Crystal, Symmetry, Theory, Result
MgCd4S5, I-4, r2SCAN+rVV10, electron mass (in the ab plane) 0.20 m_e; electron mass (along c) 0.20 m_e
ordered CsPbBr0.5Cl2.5, "Amm2, No. 38", r2SCAN shifted to the HSE06 gap+SOC, refractive index at 589 nm (along a) 2.16; refractive index at 589 nm (along b) 2.20; refractive index at 589 nm (along c) 2.07